{"compound": "MgZnSe2", "space_group": "P-4m2", "system": "Ge on Se's site, an ordered alloy", "method": "r2SCAN+rVV10", "remark": "this charge state isn't settled", "distance from the Ge atom to its nearest neighbour, Se (charge +4) [Å]": 2.58, "displacement of the Ge atom from the lattice site (charge +4) [Å]": 2.13, "distance from the Ge atom to its nearest neighbour, Zn (charge +2) [Å]": 2.36, "displacement of the Ge atom from the lattice site (charge +2) [Å]": 1.73}
{"compound": "MgZn7Se8", "space_group": "F-43m", "system": "germanium at the zinc position, alloy with ordered site occupancy, 4b crystallographic site with 4 adjacent selenium atoms, 2.47 Å away on average", "method": "DD-RSH-CAM", "distance from the Ge atom to its nearest neighbour, Se (charge +2) [Å]": 2.38, "displacement of the Ge atom from the lattice site (charge +2) [Å]": 0.00, "distance from the Ge atom to its nearest neighbour, Se (charge +1) [Å]": 2.52, "displacement of the Ge atom from the lattice site (charge +1) [Å]": 0.03, "distance from the Ge atom to its nearest neighbour, Se (charge 0) [Å]": 2.62, "displacement of the Ge atom from the lattice site (charge 0) [Å]": 0.16}